Formula  Symmetry  Theory  Electron-phonon coupling strength calculated with r2SCAN at a hole concentration of 0.1 per atom  r2SCAN logarithmically averaged phonon energy ħω_log at a doping of 0.1 holes per atom [meV]  Superconducting Tc from an anisotropic r2SCAN calculation at a hole concentration of 0.1 per atom [K]  Superconducting critical temperature Tc at a hole concentration of 0.1 per atom in r2SCAN [K]
ZnSnSbP  Cc  r2SCAN  0.40  11.8  0.5  0.5
Cd₂HgS₃  Cc, no. 9  r2SCAN  0.19  7.6  0.0  0.0
Ga₄CdAs₄S  R3m, no. 160  r2SCAN  0.38  15.2  0.4  0.4
Cu2ZnIn2S5  Cm  r2SCAN  0.19  12.6  0.0  0.0